When a (010)-oriented monoclinic Li₂BrI surface (Cm) (6.5 Å thick film) is calculated with GW (G0W0 from PBE) (remark: doubtful), the calculated Eg^dir is 7.371 eV.
We ran r²SCAN+SOC on tetragonal Rh₅Pt₂ (I4/mmm) (remark: doubtful: it includes the strain energy of another functional's geometry) and found that its enthalpy of formation is -0.01 eV atom⁻¹.
When SrMg4AgZn2 (R-3m) is calculated with HSE06 hybrid DFT, the mean density of states in a window of roughly ±0.4 eV centred on EF is 0.361 states/eV per atom.
We ran HSE06 hybrid DFT on Mg substituting for Si (site 2 of 2) in SiO2 (P-1) (1 in 12) (remark: doubtful: it includes the strain energy of another functional's geometry) and found that its substitution energy E_sub is 7.60 eV.
We ran r²SCAN+D3(BJ)-ATM on O_{S} (site 2 of 6) in monoclinic ScAs₃S₆ (P2₁/m) (1 out of 24) (remark: doubtful: it includes the strain energy of another functional's geometry) and found that its substitution energy E_sub is -1.04 eV.
We ran r²SCAN+SOC on a (101̄0)-oriented hexagonal Ca₂Pd₃Sb surface (P6₃/mmc) (9.7 Å thick film) (remark: doubtful) and found that its mean density of states in a window of roughly ±0.2 eV centred on EF is 0.490 states/eV per atom.
When TiNbNi2 (Imma) is calculated with PET-OMat-S (machine-learned potential), the average volume per atom is 14.1 Å³/atom.
We ran DFT-LDA on neutral Cu_{Ga} in tetragonal MnCu₂Ga (P4/mmm) (pure-element reservoirs, 32-atom supercell) (remark: doubtful: it includes the strain energy of another functional's geometry) and found that its formation energy is 1.25 eV.
When Nb_{Sn} in monoclinic SnSi₂Ge₃ (P2₁) (1 out of 4) is calculated with r2SCAN meta-GGA, the total spin magnetic moment of the cell is 1 μB and the maximum atom-resolved spin moment is 0.728 μB.
We ran r²SCAN-L on orthorhombic NbRuFePt (Pmmm) and found that its mean density of states in a window of roughly ±0.4 eV centred on EF is 0.736 states/eV per atom, its spin polarization near EF is -26.97 % and its maximum atom-resolved spin moment is 2.574 μB.
We ran r2SCAN meta-GGA on a (010)-oriented monoclinic Hf₂Se₃ surface (C2/c) (22.3 Å thick film) and found that its average nearest-neighbor distance is 2.609 Å, its geometric slab thickness excluding atomic radii is 20.99 Å and its smallest interatomic separation is 2.469 Å.
When a (110)-oriented tetragonal HfZrBi surface (I4mm) (10.6 Å thick film) is calculated with HSEsol+SOC, the calculated band gap Eg is 0.00 eV.
When a (100)-oriented orthorhombic Cu₂GeSeTe₂ surface (Imm2) (6.4 Å thick film) is calculated with r2SCAN meta-GGA, the average nearest-neighbor distance is 2.439 Å, the geometric slab thickness excluding atomic radii is 4.608 Å and the smallest interatomic separation is 2.349 Å.
We ran PET-OMat-S (machine-learned potential) on a (001)-oriented tetragonal CaNi₄Sn₆ surface (I4̄2m) (9.4 Å thick film) and found that its surface energy is 0.53 J/m².
When a vanadium substitutional on Mn in ilmenite CoMnO₃ (1 out of 8) is calculated with optPBE-vdW (remark: doubtful: it includes the strain energy of another functional's geometry), the substitution energy E_sub is -1.71 eV.
We ran vdW-DF-cx on Bi substituting for Se (next to 1 Se) in AsSe2 (C2/m) (1 in 24) (remark: doubtful: it includes the strain energy of another functional's geometry) and found that its substitution energy E_sub is 0.55 eV.